Crystal & Theory & Remark & Rate per path of exchange with a surface atom (25 °C) [s⁻¹] & Rate per path of exchange with a surface atom (100 °C) [s⁻¹] & Rate per path of exchange with a surface atom (250 °C) [s⁻¹] & Rate per path of exchange with a surface atom (400 °C) [s⁻¹] \\
\hline
lone Ge ad-atom on Ta(100) & transition-state theory on PBEsol with r2SCAN+rVV10's prefactor & the same calculation in r2SCAN+rVV10 missed its lab check on barriers; the prefactor is assumed, and may be tenfold off & 3.9e-28 & 4.4e-20 & 6.8e-11 & 8.4e-06 \\
lone In ad-atom on Au(111) & transition-state theory on PBEsol with r2SCAN+rVV10's prefactor & the same calculation in r2SCAN+rVV10 missed its lab check on barriers; the prefactor is assumed, and may be tenfold off & 0.035 & 18 & 22000 & 1.1e+06 \\
lone Si ad-atom on Ag(110) & transition-state theory on RPBE with r2SCAN+rVV10's prefactor & the same calculation in r2SCAN+rVV10 missed its lab check on barriers; the prefactor is assumed, and may be tenfold off & 8e+08 & 4.3e+09 & 3e+10 & 8.6e+10 \\
a single Co adatom on two layers of pseudomorphic Pd on Mo(110) & transition-state theory on RPBE with r2SCAN+rVV10's prefactor & not checked against measurements; probably depends on the cell's size; the added element's arrangement is assumed; the prefactor is assumed, and may be tenfold off & 4.4 & 1100 & 590000 & 1.9e+07 \\